DFT results

| formula | symmetry | method | bulk modulus [GPa] | experimental value |
|---|---|---|---|---|
| rhombohedral indium chromium fluoride (InCrF6) | R-3 | r²SCAN+U | 30 | - |
| trigonal diniobium carbide (Nb2C) | P-3m1 | r²SCAN+D4 | 234 | - |
| monoclinic CuCd2GaSe2S2 | Cm | r²SCAN+rVV10 | 47 | - |
| monoclinic niobium vanadium carbide (Nb2VC2) | C2/m | DFT-r2SCAN | 235 | - |
| monoclinic zinc aluminum sulfide (Zn2Al2S5) | C2 | DFT-r2SCAN | 50 | - |
| monoclinic CsSbS2 | P2_1/c | DFT-r2SCAN | 15 | - |
| Hg3In2Se6 | R3 | r²SCAN+rVV10 | 34 | - |
| tetragonal zirconium tantalum carbide (Zr4TaC4) | I4/m | DFT-PBEsol | 209 | - |
| trigonal cadmium manganese telluride (Cd2MnTe3) | P3m1 | DFT-r2SCAN | 40 | - |
| cubic cuprous oxide (Cu2O) | Pn-3m | DFT-r2SCAN | 127 | bulk modulus = 110 GPa (cuprite, 300 K, adiabatic) |
| tetragonal intermetallic RbGa3 | I-4m2 | r²SCAN+rVV10 | 40 | - |
| MgFeCrO4 | Imma | r²SCAN+U | 180 | - |
| monoclinic hafnium molybdenum carbide (Hf2Mo2C3) | C2/m | DFT-r2SCAN | 223 | - |
| Zr3B4 | Immm | DFT-r2SCAN | 197 | - |
| trigonal platinum indium telluride (Pt2InTe3) | P-3m1 | r²SCAN+rVV10 | 56 | - |
| olivine-type Fe2SiSe4 | - | DFT-r2SCAN | 59 | - |
| tetragonal BeAl2SiN4 | I-42m | DFT-r2SCAN | 219 | - |
| tetragonal tetrasulfur tetranitride (S4N4) | I-42m | DFT-r2SCAN | 4 | - |
| orthorhombic intermetallic Y3Mg2Os | Cmmm | DFT-r2SCAN | 57 | - |
| tetragonal terbium tin telluride (TbSnTe) | P4/nmm | DFT-r2SCAN | 60 | - |
| tetragonal tin dioxide (SnO2) | I-42d | DFT-r2SCAN | 13 | SnO2 (cassiterite (rutile structure), P42/mnm): bulk modulus = 212.3 GPa (298 K, adiabatic) |
| tetragonal magnesium mercury zinc selenide (Mg2HgZn2Se5) | I-4m2 | DFT-r2SCAN | 55 | - |
| Ca2CuSi | Amm2 | DFT-r2SCAN | 48 | - |
| cubic intermetallic Cu2ZnGa | Fm-3m | DFT-r2SCAN | 133 | - |